{"formula": "N on O's site near the interface of amorphous SiO2 on amorphous InGaZnO4", "case": "6.5 Å into the amorphous InGaZnO4 from interface 1", "xc": "r2SCAN", "remark": "one site in one model; a metastable level in HSE06; the glass itself may hold the carrier; includes a wider rearrangement of the stack; an unsure charge correction; the same calculation in HSE06 missed its lab check", "(+3/+2) charge transition level above the VBM of amorphous InGaZnO4 [eV]": 1.06}